Computed values

Compound & Space group & System & Theory & Remark & Result & experiment \\
\hline
beta-Ge3N4 & P63/m & (0001) surface, 6.2 Å film & HSE06@PBE & - & theoretical energy gap 2.40 eV & - \\
Ge$_{3}$Sn & P$\bar{4}$m2, #115 & neutral Ge vacancy (V$_\text{Ge}$) (next to 4 Ge), supercell of 32 atoms, under tin-rich conditions & PET-OMAD-S (machine-learned potential) & - & formation enthalpy 1.92 eV & - \\
AlAs (110) surface & - & slab thickness = 12.2 Å & PBE+D3(BJ) & - & EA 4.32 eV & AlAs (F-43m): electron affinity = 3.5 eV (300 K) \\
YSc$_{5}$In$_{2}$N$_{8}$ & R3m, #160 & neutral In vacancy (V$_\text{In}$) (site 2 of 2), simulation box of 48 atoms & r2SCAN & doubtful: the moment doesn't fit the electron count, so bands are partly filled on this k-mesh & theoretical largest eigenvalue gap in the neighborhood of the Fermi level 1.131 eV; theoretical highest occupied to lowest unoccupied eigenvalue gap 0.000 eV & - \\
Ta3Nb3P4N2 & P1 & - & LDA & - & formation energy from the elements -1.04 eV per atom & - \\
Cu & - & - & LDA & - & DOS within ~0.2 eV of E$_{F}$ 0.296 states/eV per atom; Fermi velocity averaged over the Fermi surface 10.98 10⁵ m/s & - \\
BiSb$_{3}$Se$_{2}$Te$_{4}$ & Cm, #8 & freestanding sheet, 3-layer slab & PBE+D3(BJ) & - & average distance from each atom to its closest neighbor 2.985 angstrom; thickness between the outermost atoms 26.83 angstrom; average spacing between adjacent layers 9.860 angstrom & - \\
PbMg$_{2}$S$_{3}$O$_{12}$ & P6$_{3}$/m, #176 & neutral Mg vacancy (V$_\text{Mg}$), 36-atom simulation cell, with respect to the elemental phases & PW91 & doubtful: it includes the strain energy of another functional's geometry & formation enthalpy 8.59 eV & - \\
YScN$_{2}$ (110) surface & P4/mmm, #123 & slab thickness = 7.0 Å & PBEsol & doubtful: the gap is so narrow that the bands may be crossed or inverted & theoretical energy gap 0.04 eV & - \\
AgLiS (100) surface & Cmcm, #63 & slab thickness = 4.5 Å & PBE0@PBE & - & theoretical minimum direct band gap 4.270 eV & - \\
CaAl$_{2}$Si$_{2}$ & P$\bar{3}$m1, #164 & - & PBE+D4 & doubtful: it includes the strain energy of another functional's geometry & formation energy from the elements -0.29 eV per atom & - \\
SnGeSi$_{2}$O$_{8}$ & Cmm2, #35 & neutral O vacancy (V$_\text{O}$) (next to 1 Ge and 2 Si), simulation box of 24 atoms & PBE & - & average displacement of first-nearest-neighbor atoms away from the defect site 0.024 angstrom; largest atomic shift in the host crystal 0.545 angstrom & - \\